First-principles data

* MgZn₇Se₈ (F4̄3m), substitutional copper on the zinc site (Cu_Zn), an ordered alloy, on the 4b site with 4 Se neighbours at a mean 2.47 Å: r²SCAN nearest-neighbour Cu–Se distance, charge state 0 2.44 Å, displacement of Cu from the lattice site in charge state 0 0.03 Å